Calculated properties

HSE06 ΔSCF on r²SCAN+rVV10 geometries gives a surface Zn atom (bonded to 3 F and O, and to O of the adsorbate; 1.3 Å below the adsorbate-free surface's top heavy atom) beside intact adsorbed acetic acid on ZnO(10-10) (wurtzite), fluorinated, 11.9 F per square nanometre (at a coverage of 0.75/nm²) (remark: its lab check passed, but had no case like this; the surface is metastable, as it has a lower form) a Zn 2p3/2 binding energy shift relative to the substrate peak of 0.49 eV.